ThCo4Si [#187] / r²SCAN / volume 14.3 Å^3/atom
YMnBO5 [C2/c] / PET-OMat, harmonic, on a structure that the potential relaxed and DFT didn't / lowest Γ-point optical phonon frequency from a machine-learned potential (negative if imaginary) -40 cm^-1 / MLIP highest zone-center phonon frequency without the non-analytical correction 922 cm^-1 / MLIP-predicted frequency of the softest cell-doubling mode (negative for an unstable mode) -42 cm^-1 / most negative phonon frequency (MLIP, 0 if no imaginary modes) -45 cm^-1 / upper limit of the phonon spectrum predicted by an ML potential 949 cm^-1
Ni9Ge [#123], u: 6.5, double counting: fixed, bands: pbesol, kelvin: 600 / PBEsol+DMFT at 600 K with U = 6.5 eV and a fixed double counting / magnetic-ion character at the poorer band edge in DMFT, set to 0 if gapless or if a wide band determines the gap 0.00 %
(132)-oriented Lu2WRu6Sn3 surface [#71] / r²SCAN / surface energy 1.97 J m-2
CaCu4O3 [#139] / r²SCAN / ρ_calc 6.19 g/cm^3 / ΔE vs. competing phases 262 meV/atom / cohesive energy 4.21 eV atom⁻¹ / density of states at the Fermi energy 0.35 per eV per atom
Sr2LaScO5 [#5] / r²SCAN / E_form -3.41 eV atom⁻¹
CuInO [P3] / r²SCAN / net spin moment 0.00 Bohr magnetons per atom
V4Mo3O19 [#11] / r2SCAN+rVV10 / modulus of elasticity in shear 43 GPa / Young's modulus of elasticity 107 GPa